[DFT-LDA] trigonal SnSSe (No. 164): arithmetic mean of the Voigt and Reuss shear moduli = 23.31 GPa, Young's modulus (Voigt–Reuss–Hill average) = 58.54 GPa, elastic stiffness c11 = 126.2 GPa, elastic stiffness c12 = 35.23 GPa, elastic stiffness c13 = 21.19 GPa
[PET-OMat-S (machine-learned potential)] rhombohedral AlIn4NP4 (No. 160): average volume per atom = 23.2 Å^3/atom